Computed values

gold silver antimonide (Au4AgSb) in C2/m, No. 12 was studied in PBEsol, where its density of electronic states g(E) within roughly 0.2 eV on either side of the Fermi level equals 0.338 states/eV per atom.
nickel cobalt silicide (NiCoSi) in P4/nmm, No. 129 (at the lattice parameters of RuCoSi) was studied in MACE-MPA-0 (machine-learned potential), where its bulk modulus equals 151 GPa.
Sr3LaTa2Fe2O12 in P1, No. 1 (spin polarization neglected) was studied in r2SCAN, where its lattice constant a equals 5.520 Å, its b lattice parameter equals 5.538 Å, its unit-cell parameter c equals 7.797 Å, its density equals 7.436 g/cm³ and its mean NN distance equals 2.071 Å.
intermetallic V2Al in I4/mmm, No. 139 was studied in rSCAN, where its density of electronic states g(E) within roughly 0.2 eV on either side of the Fermi level equals 0.833 states/eV per atom and its Fermi velocity averaged over the Fermi surface equals 3.010 10⁵ m/s.
Within PET-MAD-S 1.6 (machine-learned potential), RbKCu4Cl4I2 in Pm, No. 6 (remark: without LO-TO splitting) is found to have an ω_max(Γ) of 244 1/cm.
Within MACE-MPA-0 (machine-learned potential), platinum zinc lead oxide (PtZnPb2O6) in R3, No. 146 (ordered, space group R3, 47% unlike pairs) is found to have an E_rel (reference: R3 ordering, 68% unlike pairs) of -0.784 meV atom⁻¹.
intermetallic MgTi3Fe8 in R3m, No. 160 was studied in EAM (force field), where its elastic tensor component C44 equals 75.70 GPa, its Poisson's ratio (Voigt–Reuss–Hill average) equals 0.301, its speed of sound (longitudinal, polycrystalline) equals 6.711 km s⁻¹, its transverse sound velocity vt of the polycrystalline aggregate equals 3.580 km s⁻¹ and its Debye temperature from elastic wave velocities equals 498.1 K.
ZrCoSi in Pnma (+2.4% biaxial strain in the (010) plane) was studied in PBEsol, where its theoretical band gap equals 0.0 eV.
Within LDA (VWN), ZrCu3S4 in P-43m (-1.5% biaxial strain in the (001) plane) is found to have a theoretical band gap of 0.0 eV.
Within r2SCAN+D3(BJ), CdI2-type NiO2 (uniaxial [0001] strain of +3%, laterally clamped) is found to have an effective mass of electrons of 0.89 m0.
Within HSE06, Cd5ZnS2Te4 in Cm, No. 8 ((001) plane strained biaxially by +1.5%) is found to have a theoretical minimum direct band gap of 1.344 eV, a strain energy of 3.790 meV atom⁻¹ and a mean in-plane stress (negative in compression) of 1.207 GPa.
Ti4Mo in I4/m (+0.5% uniaxial strain along [100]) was studied in PBEsol, where its cell volume per atom equals 16 A^3/atom.